Calculated properties

With harmonic transition-state theory on RPBE//rev-vdW-DF2, we obtain for the cleavage of adsorbed BHOC(CF3)(CHC(CF3)(O)) into surface-bound hexafluoroacetylacetonate and BH on the (0001) face of ruthenium (hfac: hexafluoroacetylacetonate) a log10 k_f(200 °C) in s⁻¹ of 0.1, a log10 k_f(300 °C) in s⁻¹ of 2.3, a log10 k_f(400 °C) in s⁻¹ of 3.9 and a log10 of the reverse reaction rate per site in s⁻¹ at unit coverages and 300 °C of 6.5.
With harmonic transition-state theory on optB88-vdW//rev-vdW-DF2, we obtain for the reaction Al(C2H5)3* + RuCl2(CO)3* → Al(C2H5)3Cl* + RuCl(CO)3* on Al-terminated RuAl(100) (remark: the same calculation in rev-vdW-DF2 missed its lab check on barriers; only an estimate, as no saddle converged) a log10 of the forward rate coefficient in s⁻¹ per surface site at 200 °C, for unit coverages of the reactants of 9.8, a log10 of the forward rate coefficient in s⁻¹ per surface site at 300 °C, for unit coverages of the reactants of 10.2 and a log10 of the forward rate coefficient in s⁻¹ per surface site at 400 °C, for unit coverages of the reactants of 10.5.
With harmonic transition-state theory on rev-vdW-DF2, we obtain for MoO(OH)_ads + H_ads → MoO_ads + H2O_ads on the Si termination of hexagonal MoSi2(10-11) (remark: this method missed its lab check on barriers; the barrier may be far too high, as the path may not begin at the reactant's lowest pose; only an estimate, as no saddle converged) a log10 of the forward rate coefficient in s⁻¹ per surface site at 200 °C, for unit coverages of the reactants of -8.9, a log10 of the forward rate coefficient in s⁻¹ per surface site at 300 °C, for unit coverages of the reactants of -4.5, a log10 of the forward rate coefficient in s⁻¹ per surface site at 400 °C, for unit coverages of the reactants of -1.4 and a log10 of the reverse reaction rate per site in s⁻¹ at unit coverages and 300 °C of 8.0.
With harmonic transition-state theory on r²SCAN+rVV10//rev-vdW-DF2, we obtain for the reaction AlH(CH3)2* → Al(CH3)2* + H* on Al/Ni-terminated NiAl(110) (remark: the same calculation in rev-vdW-DF2 missed its lab check on barriers) a log10 k_f(200 °C) in s⁻¹ of 13.0, a log10 k_f(300 °C) in s⁻¹ of 13.1, a log10 k_f(400 °C) in s⁻¹ of 13.1, a log10 of the reverse reaction rate per site in s⁻¹ at unit coverages and 300 °C of 11.3 and a log10 of the reactive sticking probability at 300 °C of 0.0.
Calculations on SiI2OC(CH3)(CHC(CH3)(O))* → SiIOC(CH3)(CHC(CH3)(O))* + I* on Si-terminated NiSi2(111) with harmonic transition-state theory on r²SCAN+rVV10//rev-vdW-DF2 (remark: the same calculation in rev-vdW-DF2 missed its lab check on barriers) yield a log10 k_f(200 °C) in s⁻¹ of 6.5, a log10 k_f(300 °C) in s⁻¹ of 7.6, a log10 k_f(400 °C) in s⁻¹ of 8.4 and a log10 of the reverse reaction rate per site in s⁻¹ at unit coverages and 300 °C of 4.9.
With harmonic transition-state theory on r²SCAN+rVV10//rev-vdW-DF2, we obtain for the surface reaction NH3* + O* → NH2* + OH* on the Al-terminated (001) surface of θ-CuAl2 (remark: the same calculation in rev-vdW-DF2 missed its lab check on barriers) a log10 of the forward rate coefficient in s⁻¹ per surface site at 200 °C, for unit coverages of the reactants of 4.4, a log10 of the forward rate coefficient in s⁻¹ per surface site at 300 °C, for unit coverages of the reactants of 5.8, a log10 of the forward rate coefficient in s⁻¹ per surface site at 400 °C, for unit coverages of the reactants of 6.8 and a log10 of the reverse reaction rate per site in s⁻¹ at unit coverages and 300 °C of 6.2.
With harmonic transition-state theory on r²SCAN+rVV10//rev-vdW-DF2, we obtain for the reaction SiClI2* → SiI2* + Cl* on Si-terminated C54-TiSi2(111) (remark: the same calculation in rev-vdW-DF2 missed its lab check on barriers) a log10 k_f(200 °C) in s⁻¹ of 9.8, a log10 k_f(300 °C) in s⁻¹ of 10.3, a log10 k_f(400 °C) in s⁻¹ of 10.6 and a log10 of the reverse reaction rate per site in s⁻¹ at unit coverages and 300 °C of 10.5.
Calculations on the reaction cyclo[CH(SiCl2)CHCHCHCH]* → (Cp)* + SiCl2* on Sc/Si-terminated ScSi(010) (axes c < a < b) with harmonic transition-state theory on rev-vdW-DF2 (remark: this method missed its lab check on barriers; the program warned about an electronic state; the saddle is mainly another motion than the bond's breaking; further bonds break past the saddle) yield a log10 k_f(200 °C) in s⁻¹ of 8.7, a log10 k_f(300 °C) in s⁻¹ of 9.3 and a log10 k_f(400 °C) in s⁻¹ of 9.8.
With harmonic transition-state theory on rev-vdW-DF2, we obtain for the Langmuir–Hinshelwood step N(CH3)2* + N2H4* → HN(CH3)2* + NH2NH* on Mo(110) (remark: this method missed its lab check on barriers) a log10 of the forward rate coefficient in s⁻¹ per surface site at 200 °C, for unit coverages of the reactants of 7.6, a log10 of the forward rate coefficient in s⁻¹ per surface site at 300 °C, for unit coverages of the reactants of 8.5, a log10 of the forward rate coefficient in s⁻¹ per surface site at 400 °C, for unit coverages of the reactants of 9.1 and a log10 of the reverse reaction rate per site in s⁻¹ at unit coverages and 300 °C of 4.5.
Calculations on the reaction Ta(N(CH3)2)3(NH3)* → Ta(N(CH3)2)3(NH2)* + H* on N-terminated ε-TaN(10-11) with harmonic transition-state theory on r²SCAN+rVV10//rev-vdW-DF2 (remark: the same calculation in rev-vdW-DF2 missed its lab check on barriers) yield a log10 k_f(200 °C) in s⁻¹ of 10.1, a log10 k_f(300 °C) in s⁻¹ of 10.6, a log10 k_f(400 °C) in s⁻¹ of 11.0 and a log10 of the reverse reaction rate per site in s⁻¹ at unit coverages and 300 °C of -5.8.
Calculations on the elementary step Mo(NH2)F4* → Mo(HF)(NH)F3* on β-Mo2N(001) with Mo/N termination with harmonic transition-state theory on RPBE//rev-vdW-DF2 yield a log10 k_f(200 °C) in s⁻¹ of -1.3, a log10 k_f(300 °C) in s⁻¹ of 1.2, a log10 k_f(400 °C) in s⁻¹ of 3.0 and a log10 of the reverse rate constant in s⁻¹ at 300 °C of 9.0.
Calculations on the reaction Me-amd* → CH3NC(CH2)NCH3* + H* on Si-terminated IrSi(011) (axes b < a < c) (Me-amd: N,N'-dimethylacetamidinate) with harmonic transition-state theory on RPBE//rev-vdW-DF2 yield a log10 k_f(200 °C) in s⁻¹ of -2.0, a log10 k_f(300 °C) in s⁻¹ of 0.6, a log10 k_f(400 °C) in s⁻¹ of 2.4 and a log10 of the reverse reaction rate per site in s⁻¹ at unit coverages and 300 °C of 9.9.